Simulation summary

## tetragonal Al2BeTe4 (I-4, No. 82)
r2SCAN results
volume: 29 Å^3/atom

## tetragonal BeHgS2 (I-42d, No. 122)
HSEsol results
volume: 19 Å^3/atom